DFT results

HSEsol predicts that NaCs<sub>2</sub>SbBr<sub>6</sub> in Fm-3m, #225 has a magnetic moment of 0.0 μB/atom.
r²SCAN gives H<sub>3</sub>OCoCl<sub>3</sub> in R3c, #161 a magnetic moment of 0.0 μB/atom.
r²SCAN predicts that NiBa<sub>3</sub>Sb<sub>6</sub> in C2/m, #12 has a magnetic moment of 0.0 μB/atom.
r²SCAN gives LiLaC<sub>2</sub>N<sub>4</sub> in I4/mcm, #140 a magnetic moment of 0.0 μB/atom.